DFT results

Within WC, a thin (001)-oriented layer of Co (cobalt metal) (~12 Å thick, outermost Co replaced by Ni) is found to have a density of states within about 0.2 eV of the Fermi level of 1.279 states/eV per atom, a spin polarisation near the Fermi level of -74.85 % and a largest spin moment on one atom of 1.748 μB.
Within DFT-PBE, N(C) in TaC (tantalum(IV) carbide) (No. 139) (biaxial ε∥ = -1.6% on (001), doping level 1/16) is found to have a density of states within about 0.4 eV of the Fermi level of 0.294 states/eV per atom.
The (001) facet of WMo2 (No. 69) (20.2 Å slab) was studied in PET-MAD-S 1.6 (machine-learned potential), where its surface energy equals 2.97 J/m2.
Ti2WSi6 (No. 21) was studied in PET-OMAD-S (machine-learned potential), where its energy of formation equals -0.59 eV/atom.
Within DFT-r2SCAN, a neutral In vacancy (6-fold site) in Ni3In2S2 (R-3m) (28-atom cell, from the pure elements) (remark: doubtful) is found to have a defect formation energy of 1.54 eV.
Within DFT (LDA), ordered GaP0.5As0.5 (No. 26) is found to have a volume of 21.1 Å³/atom.
Within HSE06@PBE, the (10-10) facet of NaLaTe2 (No. 166) (7.9 Å slab) is found to have a theoretical band gap of 2.60 eV.
Within HSE06@PBE, the (100) surface of ZrGeO4 (I-4m2) (5.8 Å film) is found to have a theoretical band gap of 4.14 eV.